interstitial O near the interface of amorphous HfO2 on amorphous In3GaZn2O8, 1.4 Å into the amorphous HfO2 from interface 2, bonded to 2 Hf + 1 O at charge 0, bonded to 2 Hf + 1 Zn at charge -2 by TASK (remark: one site in one model; the defect moves or rebonds away from this site; not converged with the cell's size; the same calculation in HSE06 missed its lab check) -> ε(0/-2) − E_VBM, a-In₃GaZn₂O₈ 0.75 eV